Simulation summary

r2SCAN meta-GGA run on Y2Ir4AlSi3 (P-4m2) finished: electrons per atom (filled shells, Y 4d) = 2.0, band centre from the Fermi level (filled shells, Y 4d) = -3.00 eV, electrons per atom (filled shells, Ir 5d) = 8.2, band centre from the Fermi level (filled shells, Ir 5d) = -3.40 eV, electrons per atom (filled shells, Al 3p) = 2.1, band centre from the Fermi level (filled shells, Al 3p) = -4.11 eV
r2SCAN meta-GGA run on SrPdIn (Pnma) finished: states at the Fermi level per eV per atom of its element (Sr 4d) = 0.39, states at the Fermi level per eV per atom of its element (Pd 4d) = 0.19, states at the Fermi level per eV per atom of its element (In 5s) = 0.049, states at the Fermi level per eV per atom of its element (In 5p) = 0.69
r2SCAN+rVV10 run on La6BiAs2P3 (C2/m) (remark: metallic, and in good metals electrons carry most of the heat) finished: bulk over shear modulus = 1.65, longitudinal sound speed = 4.61 km/s, transverse sound speed = 2.67 km/s, mean sound speed = 2.96 km/s, Debye temperature = 285 K, minimum lattice thermal conductivity = 0.58 W/(m K)
r2SCAN meta-GGA run on Mo2NiP (C2/m) finished: bulk modulus = 264 GPa
r2SCAN meta-GGA run on Ti3Mo2In (P4/mmm) finished: resistivity times mean free path along worst axis = 50.2 ×10⁻¹⁶ Ω m²
r2SCAN meta-GGA run on KAg3O2 (Ibam) finished: calculated band gap = 0.9 eV
r2SCAN meta-GGA run on NiMnS3 (R-3) finished: shear modulus = 60.6 GPa, Young's modulus = 149 GPa, Poisson ratio = 0.23, density = 4.41 g/cm³, hydrostatic bulk modulus = 92.1 GPa, universal anisotropy index = 0.13
r2SCAN+U+rVV10 run on Fe2RhCl8 (Cm) finished: calculated band gap = 0.9 eV